First-principles data

rutile germanium dioxide, Bi_Ge, 1-in-8 replacement by r2SCAN (remark: doubtful) -> M_tot per cell 0.250 μB, largest local spin magnetic moment μ_spin 0.061 μB
GeO5Sr3 (space group P-43m, cubic), neutral Vac_Sr, calculated in a cell of 36 atoms by r2SCAN+D3(BJ)-ATM -> M_tot per cell 2 μB, largest local spin magnetic moment μ_spin 0.889 μB
hexagonal indium nitride, neutral Vac_In, calculated in a cell of 36 atoms by LDA -> M_tot per cell 2.995 μB, largest local spin magnetic moment μ_spin 0.728 μB
CeIrIn5 (space group P4/mmm), Ga substituting for In (12-fold site), 1 in 20 by HSE12 (remark: doubtful) -> M_tot per cell 3.885 μB
zinc sulfide (space group P3m1, trigonal), Si_S (site 6 of 8), 1-in-24 replacement by r2SCAN -> M_tot per cell 2 μB, largest local spin magnetic moment μ_spin 0.382 μB
BSSe (space group P-1, triclinic), As_Se, 1-in-12 replacement by r2SCAN+D3(BJ) -> M_tot per cell 1 μB, largest local spin magnetic moment μ_spin 0.207 μB
Ga4W (space group Im-3m, cubic), neutral Vac_Ga, calculated in a cell of 40 atoms by r2SCAN+D3(BJ)-ATM (remark: doubtful) -> M_tot per cell 0.926 μB
wurtzite gallium nitride (space group P6_3mc, hexagonal), Ti_Ga, 1-in-24 replacement by r2SCAN (remark: doubtful: the k-mesh, or the interpolation on it, may be too coarse) -> M_tot per cell 0.926 μB, largest local spin magnetic moment μ_spin 0.649 μB
Al3GaIn2N6 (space group R3, rhombohedral), neutral Vac_In (site 1 of 2), calculated in a cell of 48 atoms by r2SCAN+rVV10 -> M_tot per cell 3 μB, largest local spin magnetic moment μ_spin 0.558 μB
LaN3Zn3 (space group P6_3/mmc, hexagonal), neutral Vac_Zn (3-fold site), calculated in a cell of 42 atoms by BLYP (remark: doubtful: the moment doesn't fit the electron count, so bands are partly filled on this k-mesh) -> M_tot per cell 1.785 μB, largest local spin magnetic moment μ_spin 0.486 μB
AlB5N6 (space group P3m1, trigonal), Si_B (site 3 of 5), doped with 5% silicon by r2SCAN -> M_tot per cell 1 μB, largest local spin magnetic moment μ_spin 0.099 μB
β-CCuNS (space group P6_3mc, hexagonal), I_S, 1-in-8 replacement by PBEsol+SOC -> M_tot per cell 0.972 μB, largest local spin magnetic moment μ_spin 0.346 μB, largest single-atom μ_orb (magnitude) 0.007 μB